Computed values

r2SCAN+D3(BJ) predicts that rutile SnO2 ((110)-plane biaxial strain: +2.4%, cell clamped out of plane) has a lowest zone-center optical phonon frequency (negative if imaginary) of 141.9 cm^-1.
MACE-MPA-0 (machine-learned potential) predicts that Ru2GeSi (Pmn21) (+1% biaxial strain in the (001) plane) has a total energy per atom referenced to zero strain of 2.708 meV atom⁻¹ and a mean in-plane normal stress in the tension-positive convention of 2.980 GPa.
rev-vdW-DF2 gives CdGeO2 (No. 129) a cell volume per atom of 14.8 Å³ per atom.
PET-OMat-S (machine-learned potential) gives Sn3Ge2SiN8 (No. 12) a formation enthalpy of -0.02 eV atom⁻¹.
MACE-MPA-0 (machine-learned potential) predicts that ScCoPd (Imma) has an isotropic shear modulus μ (Hill approximation) of 44.05 GPa, an E_Hill of 117.2 GPa, a ν_H of 0.330, a polycrystalline P-wave velocity of 4.834 km/s, a S-wave velocity of the polycrystalline material of 2.434 km/s and a θ_D from the mean sound velocity of 324.8 K.
DFT (PBE) predicts that lead strontium titanium oxide (PbSrTi2O6) (No. 225) has a CBM effective mass of 0.65 m0.
DFT (PBE) predicts that CsNiCl3-type CsCdBr3 (+1% [11-20] uniaxial strain) has an average transverse strain of -0.228 %.
LDA (VWN) predicts that tantalum niobium carbide (TaNbC2) (No. 174) has a density of states within about 0.4 eV of the Fermi energy of 0.546 states/eV per atom.